{"formula": "GaAl₂P₂As", "sg": "I4̄m2, no. 119", "xc": "mBEEF", "E_f [eV per atom]": -0.6}
{"formula": "NbPtCu₂", "sg": "P4/mmm, no. 123", "xc": "GGA-PBEsol", "E_f [eV per atom]": 0.0}
{"formula": "Pb₆SiO₈", "sg": "F4̄3m, no. 216", "xc": "GGA-PBEsol", "E_f [eV per atom]": -1.5}
{"formula": "VNi", "sg": "P2₁/m, no. 11", "xc": "GGA-PBEsol", "E_f [eV per atom]": -0.2}
{"formula": "W₂P₃", "sg": "P6₃/mmc, no. 194", "xc": "optPBE-vdW", "E_f [eV per atom]": -0.1}
{"formula": "HfFeNiSi2", "sg": "I-4m2", "xc": "optPBE-vdW", "E_f [eV per atom]": -0.6}
{"formula": "Ti₂WIn", "sg": "P4/mmm, no. 123", "xc": "vdW-DF3-opt2", "E_f [eV per atom]": -0.2}
{"formula": "MgCd₂Zn₃Te₆", "sg": "P3m1, no. 156", "xc": "PBEsol+D3(BJ)", "E_f [eV per atom]": -0.3}
{"formula": "AgPdO₂", "sg": "Pmmm, no. 47", "xc": "DFT-LDA", "E_f [eV per atom]": -0.6}
{"formula": "Pd2Cd5Ag", "sg": "Cmmm", "xc": "DFT-LDA", "E_f [eV per atom]": -0.2}
{"formula": "NaAu₃ZrTe₄", "sg": "P4̄3m, no. 215", "xc": "r²SCAN", "E_f [eV per atom]": -0.6}
{"formula": "ordered Cs₁.₅Rb₀.₅Te", "sg": "P4̄m2, no. 115", "xc": "vdW-DF3-opt1", "E_f [eV per atom]": -1.1}
{"formula": "ordered RuGe₀.₅Sn₀.₅", "sg": "P4/mmm, no. 123", "xc": "optB86b-vdW", "E_f [eV per atom]": -0.1}
{"formula": "ScPt₆Al", "sg": "P4/mmm, no. 123", "xc": "WC", "remark": "doubtful: it includes the strain energy of another functional's geometry", "E_f [eV per atom]": -0.9}
{"formula": "MgScZn4", "sg": "Pmmm", "xc": "SOGGA11", "E_f [eV per atom]": -0.3}
{"formula": "Fe₃PbGe₂", "sg": "P6̄m2, no. 187", "xc": "BEEF-vdW", "E_f [eV per atom]": 0.2}
{"formula": "Cd2Zn2TeS3", "sg": "Cm", "xc": "r²SCAN", "E_f [eV per atom]": -0.8}
{"formula": "Mg₂Zn₂SeTe₃", "sg": "Cm, no. 8", "xc": "vdW-DF3-opt2", "E_f [eV per atom]": -0.7}
{"formula": "Hf4AuGa", "sg": "I422", "xc": "GGA-PBEsol", "E_f [eV per atom]": -0.4}
{"formula": "InSnTe", "sg": "R3̄m, no. 166", "xc": "MACE-MPA-0 (machine-learned potential)", "remark": "doubtful: it includes the strain energy of another functional's geometry", "E_f [eV per atom]": -0.2}
{"formula": "Pb₄HgTeSe₄", "sg": "I4/m, no. 87", "xc": "HSE", "remark": "doubtful: it includes the strain energy of another functional's geometry", "E_f [eV per atom]": -0.5}
{"formula": "KLuTe₂", "sg": "R3̄m, no. 166", "xc": "BEEF-vdW", "remark": "doubtful: it includes the strain energy of another functional's geometry", "E_f [eV per atom]": -1.3}
{"formula": "VWCr₂", "sg": "Fm3̄m, no. 225", "xc": "r²SCAN", "E_f [eV per atom]": 0.1}
{"formula": "Pb₂Sn₂SeS₂Te", "sg": "Cm, no. 8", "xc": "r²SCAN", "E_f [eV per atom]": -0.5}
{"formula": "LiCdAlTe3", "sg": "Cm", "xc": "HSE", "E_f [eV per atom]": -0.8}
{"formula": "Mg₄Zn₂GeO₈", "sg": "I4/mmm, no. 139", "xc": "DFT-LDA", "remark": "doubtful: it includes the strain energy of another functional's geometry", "E_f [eV per atom]": -2.5}
{"formula": "Mg₂RuH₆", "sg": "Fm3̄m, no. 225", "xc": "BLYP", "E_f [eV per atom]": -0.3}
{"formula": "BeMgGe2As4", "sg": "I-42m", "xc": "BEEF-vdW", "E_f [eV per atom]": -0.2}
{"formula": "Ti2Pt2GeSn", "sg": "R3m", "xc": "rSCAN", "E_f [eV per atom]": -0.9}
{"formula": "NbPd", "sg": "P4/mmm", "xc": "TPSS", "E_f [eV per atom]": -0.3}
{"formula": "TiGe", "sg": "P4/mmm, no. 123", "xc": "r²SCAN", "E_f [eV per atom]": 0.1}
{"formula": "Mg₂BiN", "sg": "R3̄m, no. 166", "xc": "PET-OMat-S (machine-learned potential)", "E_f [eV per atom]": -0.5}